Calculated properties

Calculations on HgIn2S4 in Fd-3m with r²SCAN yield an effective longitudinal optical phonon frequency of 28 meV.

Calculations on Hf(H<sub>2</sub>PO<sub>4</sub>)(PO<sub>4</sub>)·2H<sub>2</sub>O in #4 with r2SCAN+rVV10 and r2SCAN yield an effective longitudinal optical phonon frequency of 68 meV.

Calculations on HgCd<sub>2</sub>S<sub>3</sub> in #9 with r2SCAN+rVV10 and r2SCAN yield an effective longitudinal optical phonon frequency of 28 meV.

Calculations on pyrite-type CdS2 in Pa-3 with r²SCAN yield an effective longitudinal optical phonon frequency of 25 meV.

Calculations on Ba<sub>3</sub>Ir(CN)<sub>3</sub> in #176 with r²SCAN yield an effective longitudinal optical phonon frequency of 30 meV.

Calculations on half-Heusler TaFeSb in #216 with r²SCAN yield an effective longitudinal optical phonon frequency of 44 meV.

With r²SCAN, we obtain for Ca<sub>6</sub>PdO<sub>8</sub> in #225 an effective longitudinal optical phonon frequency of 63 meV.

Calculations on MgZn<sub>3</sub>Se<sub>4</sub> in #215 with r²SCAN yield an effective longitudinal optical phonon frequency of 32 meV.

With r²SCAN, we obtain for Ga<sub>4</sub>As<sub>3</sub>P in #215 an effective longitudinal optical phonon frequency of 39 meV.

Calculations on Fe<sub>3</sub>Al<sub>2</sub>Si<sub>3</sub> in #2 with r²SCAN yield an effective longitudinal optical phonon frequency of 50 meV.

Calculations on GaSiTe in R-3m with r2SCAN+rVV10 and r2SCAN yield an effective longitudinal optical phonon frequency of 25 meV.

Calculations on Ba2Pt3O8 in C2/m with r²SCAN yield an effective longitudinal optical phonon frequency of 41 meV.